Calculated properties

the RPA on parting layers (on PBEsol's orbitals, with r2SCAN+rVV10's spacing and relaxation) run on alpha-caustic soda (space group Cmcm) finished: exfoliation energy in the random phase approximation = 6.6 meV/Å²